- VNi20Sn2B6 (space group Fm-3m): r2SCAN total magnetic moment per atom 0.03 μB per atom
- Sr2ZnS3 (space group Pnma): HSE06 total magnetic moment per atom 0.00 μB per atom
- Nd2MgZnSb2O2 (space group P-4m2): HSE06 (remark: 4f moments left out) total magnetic moment per atom 0.00 μB per atom
- Na4W11Si18 (space group P4/nmm): r2SCAN+rVV10 (remark: the magnetic order is undecided) total magnetic moment per atom 0.04 μB per atom
- CsSc2ThAsTe3 (space group R3m): r2SCAN total magnetic moment per atom 0.00 μB per atom
- RbMo2O4 (space group P21/m): r2SCAN total magnetic moment per atom 0.00 μB per atom
- RbAlSi (space group P4/nmm): r2SCAN+rVV10 total magnetic moment per atom 0.00 μB per atom
- CaTi4Sn3O12 (space group R-3): r2SCAN total magnetic moment per atom 0.00 μB per atom
- Ba2Ce4Ru11 (space group P-3m1): r2SCAN (remark: the magnetic order is undecided) total magnetic moment per atom 0.04 μB per atom
- Ba2Sc2O5 (space group Ima2): PBE0 total magnetic moment per atom 0.00 μB per atom
- PrNi2As2 (space group P4/nmm): r2SCAN (remark: 4f moments left out) total magnetic moment per atom 0.00 μB per atom
- Zr4ON3 (space group Cmmm): r2SCAN total magnetic moment per atom 0.00 μB per atom